Calculated properties

With r2SCAN meta-GGA, we obtain for intermetallic KHg2 in Fmmm, No. 69 a net spin moment of 0.00 μB/atom.
With r2SCAN+rVV10, we obtain for GeH4 in C2/c, No. 15 a net spin moment of 0.00 μB/atom.
With r2SCAN meta-GGA, we obtain for hafnium cobalt gallium hydride (Hf3Co3Ga3H2) in P-62m, No. 189 a net spin moment of 0.06 μB/atom.
Calculations on intermetallic HfVW in P3m1, No. 156 with DFT (PBE) yield a net spin moment of 0.00 μB/atom.
With r2SCAN+U+rVV10, we obtain for potassium manganese chloride (K2MnCl3) in C2/m, No. 12 a net spin moment of 0.00 μB/atom.
Calculations on CBr3F in Pnma, No. 62 with r2SCAN+rVV10 yield a net spin moment of 0.00 μB/atom.
With r2SCAN meta-GGA, we obtain for InSb in Immm a net spin moment of 0.00 μB/atom.
Calculations on CaFe11O16 in P1 with r2SCAN+U (remark: the magnetic order is undecided) yield a net spin moment of 0.00 μB/atom.